Crystal	Space group	Case	Theory	Remark	Result
Al substituting for Ni at the (011) twin boundary in MnP-type NiSi	-	one solute atom per 0.66 nm²	RPBE	not checked against measurements	solute segregation energy to the energetically preferred site from a substitutional site in bulk NiSi (negative if bound) -0.58 eV
interstitial O2 molecule in 1:1:4 amorphous In-Ga-Zn oxide (ratio In:Ga:Zn)	-	in the configuration beside a void that for defect charge 0 is triplet-state O2, one oxygen atom having a 2.44 Å bond to zinc and the other no bond to a metal	HISS	a learned potential made the glass; not checked against measurements, and a related check on crystals missed; one site in one model	effective electron–electron correlation energy U 0.72 eV
F_O defect in a-In-Zn-O (In/Zn = 5/1)	-	oxygen position formerly bound to zinc (1.93 Å) and indium (2.10, 2.14 Å), electron chemical potential at the CBM, atomic references ½F2 and ½O2	HISS	a learned potential made the glass; not checked against measurements; one site in one model; the ion has left its site, so it's more like an interstitial near a neutral vacancy; includes a lasting rearrangement of the glass	E^f (q = -1) 0.20 eV
tantalum (Ta)	Im-3m, no. 229	substitutional lithium impurity (LiTa)	r²SCAN + defect scattering theory	-	residual resistivity per atomic percent in the dilute limit 4.63 μΩ cm per at.%
F_O defect in a-In-Ga-O (In/Ga = 3/1)	-	at an O site with original In–O bond lengths of 2.14, 2.19 and 2.28 Å, EF at the CBM, referenced to ½F2 and ½O2	DFT (r2SCAN)	a learned potential made the glass; not checked against measurements; one site in one model	E^f (q = +1) -1.74 eV
a free-standing (001) film of 4 cation layers cut from polar orthorhombic (Pca21) Hf0.5Zr0.5O2	-	polar axis c, Hf and Zr in alternate planes, with 2 H2O taken up on each face and 1 × (H⁺ taken off on the positive face and H⁺ added on the negative face) per 26 Å² cell	LDA on r²SCAN+rVV10 geometries	not checked against measurements; rough, as the bare film leaves this phase	H2O uptake energy per cell with respect to the clean slab (negative values favor uptake) -7.854 eV
Mg/La co-doped CaTiO3 perovskite (1 Mg replacing Ti and 2 La replacing Ca per 8 f.u.)	-	stress-free P1 cell, most stable ordering found, pseudocubic frame with a ≤ b ≤ c, single-domain state at 0 K, strain held fixed	DFT (LDA)	the same calculation in r2SCAN+rVV10 missed its lab check; the perovskite cell's tilts and polarity may come from its cation order; functionals disagree on how polar it is; the cell is polar, so this may be a frozen ferroelectric's response; r2SCAN+rVV10 overestimates undoped CaTiO3's permittivity	mean static relative permittivity 111; εa(0) 121; static permittivity εb 140; zero-frequency relative permittivity for E ∥ c 72.3
gas-phase dissociative electron attachment e⁻ + HfCp(OMe) → Hf(OMe) + Cp⁻	-	-	r²SCAN-D4//ωB97X-D3(BJ)	not checked against measurements	0 K thermochemical threshold energy 2.60 eV
amorphous In-Zn-O with In:Zn = 1:3	-	O atom (of a hydroxyl; neighbours Zn at 2.05 Å (which has 4 O), Zn at 2.06 Å (4 O), Zn at 2.08 Å (5 O); H at 0.985 Å; 0.98 Å from the defect) at interstitial H (charge +1; as a hydroxyl; nearest metals Zn at 2.5 Å, Zn at 2.5 Å, Zn at 2.6 Å, Zn at 2.6 Å and Zn at 2.6 Å)	LAK ΔSCF on r²SCAN geometries	a learned potential made the glass; includes a lasting rearrangement of the glass; without the cell's charged background, about 0.2 eV higher per unit of positive charge	O 1s core-level binding energy shift relative to the O average in the defect-free film 1.52 eV
F on O's site in amorphous In-Ga oxide (In:Ga = 1:5)	-	at an O site originally bonded to Ga at 1.85 Å, Ga at 1.90 Å, Ga at 1.91 Å	hybrid DFT (HSE06)	a learned potential made the glass; not checked against measurements; one site in one model	energy of the oxygen vacancy filling reaction with half a molecule of F2 (defect charge 0 unfilled and +1 filled, Fermi level at the conduction band minimum, negative if favoured) -3.67 eV; energy of the oxygen vacancy filling reaction with half a molecule of F2 (defect charge +2 unfilled and +1 filled, Fermi level at the conduction band minimum, negative if favoured) -4.21 eV
beta-Si3N4	P63/m	Ge on Si's site next to a vacancy of N, charge 0, spin 1/2, on the N site with 3 Si at a mean 1.73 Å, about Cs symmetry, nucleus: N with 3 Si at 1.73 to 1.75 Å, 3.69 Å from the atom with the most spin, mean of 2 alike	r²SCAN on HSE06 geometries	in a test radical the isotropic part was over 25% off the all-electron value	¹⁴N isotropic hyperfine coupling constant 8.87 MHz; ¹⁴N anisotropic hyperfine constant b (A∥ = a + 2b) 0.87 MHz
S adsorbed on Ir(111)	-	most favorable site, 1.7 S atoms nm⁻²	r²SCAN+rVV10 on rescaled rev-vdW-DF2 geometries	the same calculation in rev-vdW-DF2 missed its lab check on pure metals	ΔE_S = E(S*) − E(*) − [E(H2S, gas) − E(H2, gas)] -2.43 eV
Cu vacancy on Al/Cu-terminated D513 Cu2Al3(10-10)	-	without reconstruction, thermodynamically most stable termination	r²SCAN + transition-state theory with r²SCAN vibrations	this method missed its lab check on pure metals' adatoms; its lowest form is Cu vacancy plus Al on Cu's site plus Cu on Al's site; this ideal face wouldn't be stable in equilibrium	log10 D of the defect itself, not weighted by its concentration, in cm²/s at 300 °C across [010] -12.0
P at the Σ3 (112)[1-10] symmetric tilt grain boundary in fcc Cu	-	1.6 solute atoms per nm²	RPBE	the same calculation in r2SCAN missed its lab check	impurity segregation energy at its preferred segregation site, relative to its preferred site in bulk copper (negative if bound) -0.30 eV
Si-terminated PtSi(011) slab (axes b < a < c) carrying adsorbed SiClI3	-	-	RPBE//rev-vdW-DF2	the same calculation in rev-vdW-DF2 missed its lab check; a pose with a barely broken bond is lower; some starts fell apart, so it may be short-lived	surface binding energy of the adsorbate, Eb (negative if bound) 0.32 eV; formation energy relative to HCl(g), SiH4(g), HI(g) and H2(g) -2.08 eV
P-doped silica glass (PSG, atomic P/Si = 1/8, Si32P4O74 supercell)	-	one CH4 molecule	r²SCAN+rVV10	not checked against measurements; the glass is a bond-switching model; in some cells the gas only turns or shifts at the saddle, or counted from a lower form of the glass, or one of the path's saddles is unconfirmed, so the barrier may be too low	activation energy for permeation, from the gas phase to the top of the easiest path through the glass (median of 5 cells) 1.24 eV; zero-point-corrected permeation barrier (maximum along the most favorable pathway through the glass, referenced to the isolated gas-phase species, median of 5 simulation cells) 1.34 eV; activation energy for diffusion, from the most stable site to the top of the easiest path through the glass (median of 5 cells) 1.55 eV; ZPE-corrected diffusion barrier (highest point on the lowest-barrier path through the glass, relative to the most stable site, median of 5 cells) 1.58 eV
titanium trialuminide (Al3Ti)	I4/mmm, no. 139	aluminum interstitial (Al_i), TiAl3 prototype, Pearson symbol tI8	DFT-PBEsol	the same calculation in r2SCAN missed its lab check on diffusion in compounds	migration barrier in the basal plane 1.04 eV; basal-plane diffusion activation energy Q, E_f + Em, stoichiometric composition at 300 °C 3.37 eV; activation energy for migration along [001] 1.53 eV; Ea of diffusion along [001], formation energy included, stoichiometric material at 300 °C 3.86 eV
antipolar orthorhombic (Pbca) ZrO2 with Y on 6.25% of the cation sites and compensating vacancies on 1.56% of the O sites	-	clamped to the polar phase's (001) plane at 0% biaxial strain, in its own lowest orientation, one quasi-random Zr30Y2O63 cell	r²SCAN+rVV10	not checked against measurements	pseudocubic short-axis length 5.057 Å; intermediate pseudocubic lattice constant 5.076 Å; largest pseudocubic lattice parameter 5.281 Å
4H-silicon carbide	-	chromium atom occupying a silicon lattice site (CrSi), 4H polytype, charge +1, spin 1/2, on the hexagonal site of Si, about C1 symmetry, nucleus: Cr with 4 C at 1.89 to 1.90 Å, part of the defect and with the most spin	hybrid DFT (HSE06)	transition-metal guests' couplings missed their lab check; the orbital term is left out, and may be large	⁵³Cr hyperfine tensor eigenvalue with the smallest absolute value 10.6 MHz; ⁵³Cr principal hyperfine coupling constant (intermediate in magnitude) -22.2 MHz; largest-magnitude principal value of the ⁵³Cr hyperfine tensor 59.4 MHz; core spin-polarisation contribution to the ⁵³Cr Fermi contact term 69.2 MHz
amorphous-phase SiO2	-	reaction Si-O + H2 → Si-H + H-O of one molecule with one Si-O bond, lowest-lying among such bonds considered	r²SCAN+rVV10	this method missed its lab check on reaction energies; a learned potential made the glass	energy of the product minus that of the free molecule plus the empty glass 0.27 eV
pre-reaction complex for the gas-phase abstraction reaction TaF5 + SiCl3 → TaF4 + SiCl3F	-	total electron spin 1/2	PBE0-D3(BJ)//ωB97X-D3(BJ)	not checked against measurements; strong spin-orbit coupling is left out	enthalpy change from the free reactants at 298 K -19.3 kJ mol⁻¹
otherwise H-saturated Si(110) surface	-	gain peak (mostly the Si-H stretch of SiH3 bonded to Ge) in the infrared difference spectrum (after less before, reacting groups only, field normal to the surface, 20 cm-1 line width) of the step SiH4(g) → SiH3* + H* (at two bonded surface atoms (bare Ge and bare Ge)), cell area 1.3 nm²	r²SCAN+rVV10	the product may have lower forms	harmonic wavenumber 2197 1/cm
*SiF2CH3 → *SiFCH3 + *F over Mo(110)	-	-	RPBE//rev-vdW-DF2	-	intrinsic activation energy of the surface step, from the adsorbed reactant 0.63 eV
interstitial O in amorphous InGaZnO4 of low density (4.75 g/cm³)	-	at a site where it rests at charge 0 as a peroxide ion, with O bonded to Ga at 1.91 Å, In at 2.21 Å, and O bonded to Zn at 2.06 Å, In at 2.22 Å	hybrid DFT (HSE06)	a learned potential made the glass; not checked against measurements, and a related check on crystals missed; the RPA puts such levels lower in energy; one site in one model	E_CBM - E(0/2-) 1.11 eV